Simulation summary

| Crystal | Symmetry | Case | Theory | E_vac − E_CBM [eV] |
|---|---|---|---|---|
| Zn2SnGeAs4 | I-4 | (100) surface, 5.7 Å film | BEEF-vdW | 4.86 |
| ScInZnSe3 | P21/m | (001) surface, 9.7 Å film | WC | 3.88 |